Computed values

According to transition-state theory on HSE06-D3(BJ)//r2SCAN+rVV10, the reaction Hf(NEtMe)4 → Hf(NEtMe)3* + NEtMe* (Hf(NEtMe)4 = tetrakis(ethylmethylamido)hafnium) on amorphous HfO2 with 6.7 OH per nm² (1.19 nm² cell, gas at 10 Pa) (remark: r2SCAN+rVV10 missed its lab check on sticking probabilities; crowded by its periodic images; includes a rearrangement of the surface; one patch of a glass that a learned potential made; the product can fall back, so it assumes a further step that takes 1 s; with estimated vibrations) has a log10 of net reaction events per site per second at 150 °C, disregarding competing reactions of -14.5, a log10 of net reaction events per site per second at 250 °C, disregarding competing reactions of -11.9, a log10 of net reaction events per site per second at 350 °C, disregarding competing reactions of -12.0 and a log10 of net reaction events per site per second at 450 °C, disregarding competing reactions of -13.2. At the transition-state theory on optB88-vdW//r2SCAN+rVV10 level, the reaction O-H* + Mo(NtBu)2(NMe2)2 → O-Mo(NtBu)2(NMe2)* + HNMe2 (Mo(NtBu)2(NMe2)2 = bis(tert-butylimido)bis(dimethylamido)molybdenum) on amorphous-like RuO2 layer on Ru(0001) with 3.8 surface OH per nm² (modelling Ru's native oxide) (1.57 nm² supercell, gas pressure 10 Pa) (remark: r2SCAN+rVV10 missed its lab check on sticking probabilities; a lower path may exist; includes a change of the surface's moments; its electronic state is in doubt; one patch of a glass that a learned potential made) shows a log10 of net reaction events per site per second at 150 °C, disregarding competing reactions of 4.0, a log10 of net reaction events per site per second at 250 °C, disregarding competing reactions of 4.1, a log10 of net reaction events per site per second at 350 °C, disregarding competing reactions of 4.1 and a log10 of net reaction events per site per second at 450 °C, disregarding competing reactions of 4.0. At the transition-state theory on optB88-vdW//r2SCAN+rVV10 level, the reaction O-[C3H9Si]* + Ru(EtCp)(NC4H4) → O-Ru(NC4H4)* + [C3H9Si]EtCp (Ru(EtCp)(NC4H4) = (ethylcyclopentadienyl)(pyrrolyl)ruthenium) at a full inhibitor layer of (dimethylamino)trimethylsilane (bound by SiMe3(NMe2) + H* → SiC3H9* + C2H7N; 2.8 per nm²) on amorphous SiO2 surface bearing 4.1 OH groups per nm² (1.45 nm² supercell, gas pressure 10 Pa) (remark: not checked against measurements; from a constrained structure, not a true saddle; one patch of a glass that a learned potential made; the final products' energy is unknown; the slab has a lower form; with estimated vibrations) shows a log10 of net reaction events per site per second at 150 °C, disregarding competing reactions of -46.9, a log10 of net reaction events per site per second at 250 °C, disregarding competing reactions of -38.3 and a log10 of net reaction events per site per second at 350 °C, disregarding competing reactions of -32.5. At the transition-state theory on rev-vdW-DF2//r2SCAN+rVV10 level, the reaction Si3H8 → Si2H5* + SiH3* on bare Ge(100), with buckled dimers (p(2×2)) (1.28 nm² cell, gas at 10 Pa) (remark: this method missed its lab check on sticking probabilities; a lower path may exist; with estimated vibrations) shows a log10 of net reaction events per site per second at 150 °C, disregarding competing reactions of -4.4, a log10 of net reaction events per site per second at 250 °C, disregarding competing reactions of -3.8, a log10 of net reaction events per site per second at 350 °C, disregarding competing reactions of -3.3 and a log10 of net reaction events per site per second at 450 °C, disregarding competing reactions of -2.9. At the transition-state theory on optB88-vdW//r2SCAN+rVV10 level, the reaction Ru(dmbd)(CO)3 → RuC9H10O3* (in which the surface's O-H bond parts; Ru(dmbd)(CO)3 = tricarbonyl(2,3-dimethylbutadiene)ruthenium) on hydroxylated wurtzite ZnO(0001), with 5.6 bridging OH per nm² (1.08 nm² cell, gas at 10 Pa) (remark: r2SCAN+rVV10 missed its lab check on sticking probabilities; a lower, reacted state exists; the polar slab has an unscreened field; the product can fall back, so it assumes a further step that takes 1 s) shows a log10 of net reaction events per site per second at 150 °C, disregarding competing reactions of -4.4, a log10 of net reaction events per site per second at 250 °C, disregarding competing reactions of -6.8, a log10 of net reaction events per site per second at 350 °C, disregarding competing reactions of -8.4 and a log10 of net reaction events per site per second at 450 °C, disregarding competing reactions of -9.6. At the transition-state theory on optB88-vdW//r2SCAN+rVV10 level, the reaction [C4H9S]* + Hf(NMe2)4 → NMe2* + [C4H9S]Hf(NMe2)3 (Hf(NMe2)4 = tetrakis(dimethylamido)hafnium) at a full inhibitor layer of butanethiol (bound by BuSH → C4H9S* + H*; 2.5 per nm²), less one molecule per cell, on bare TiC(100) (1.21 nm² cell, gas at 10 Pa) (remark: not checked against measurements; crowded by its periodic images; from a constrained structure, not a true saddle; the separated products may be too high; with estimated vibrations) shows a log10 of net reaction events per site per second at 150 °C, disregarding competing reactions of -13.5, a log10 of net reaction events per site per second at 250 °C, disregarding competing reactions of -7.0 and a log10 of net reaction events per site per second at 350 °C, disregarding competing reactions of -4.2. At the transition-state theory on optB88-vdW//r2SCAN+rVV10 level, the reaction MoCl5 → MoCl4* + Cl* at a full inhibitor layer of butanethiol (bound by BuSH + OH* → C4H9S* + H2O; 5.7 per nm²) on native cobalt oxide, modelled as wurtzite CoO(0001) with 5.7 bridging OH/nm² (1.40 nm² supercell, gas pressure 10 Pa) (remark: not checked against measurements; a higher saddle may lie on the way; a surface atom is drawn up, over an unknown barrier; from a constrained structure, not a true saddle; its electronic state is in doubt; other bonds change too; the inhibitors move aside, over an unknown barrier; the product can fall back, so it assumes a further step that takes 1 s; the top is only an upper limit; the top may be a constrained point on the way into the layer; this method nearly closes the oxide's gap; with estimated vibrations) shows a log10 of net reaction events per site per second at 250 °C, disregarding competing reactions of -16.0. At the transition-state theory on optB88-vdW//r2SCAN+rVV10 level, the reaction Ge-H* + MoCl5 → Ge-MoCl4* + HCl at a full inhibitor layer of (dimethylamino)trimethylsilane (bound by SiMe3(NMe2) + H* → SiC3H9* + C2H7N; 3.3 per nm²) on Si0.5Ge0.5(100) surface in which each Si–Ge dimer has OH on Si and H on Ge, with the OH alternating between the two sides of the row (1.22 nm² supercell, gas pressure 10 Pa) (remark: not checked against measurements; an electron may have moved between the precursor and the surface; from a constrained structure, not a true saddle; one random arrangement of the alloy; the final products' energy is unknown; with estimated vibrations) shows a log10 of net reaction events per site per second at 250 °C, disregarding competing reactions of -32.1, a log10 of net reaction events per site per second at 400 °C, disregarding competing reactions of -25.0 and a log10 of net reaction events per site per second at 550 °C, disregarding competing reactions of -20.4.